Simulation summary

* HgMg$_3$Te$_2$Se$_2$ in Cmm2: LDA (VWN) (remark: doubtful: it includes the strain energy of another functional's geometry) formation energy referenced to the P-43m phases of Mg$_3$HgTe$_4$ and Mg$_3$HgSe$_4$ 14.03 meV/atom
* Mg3HgTe3Se in R3m: MS2 (remark: doubtful: it includes the strain energy of another functional's geometry) formation energy referenced to the P-43m phases of Mg$_3$HgTe$_4$ and Mg$_3$HgSe$_4$ 9.265 meV/atom